DFT results

formula & space group & theory & computed E_g^dir [eV] & computed SOC-corrected band gap [eV] \\
\hline
Li2TaNbS4 & P-6m2 & r2SCAN & 1.48 & 0.78 \\